Simulation summary

compound  case  theory  remark  infrared intensity (per cell, field normal to the surface) [km/mol]
Q³ α-cristobalite SiO$_{2}$(101) surface (4.9 SiOH nm⁻²)  band of the symmetric C-H stretch of CH3 bonded to Ga (2 modes per cell) at the reacting site after the step O-SiMe3* + GaMe3 → O-GaMe2* + SiMe4 (earlier: SiMe3(NMe2) binds at O-H and loses NMe2 as HNMe2), cell area 1.6 nm²  PBEsol  not checked against measurements; the product may have lower forms  1.9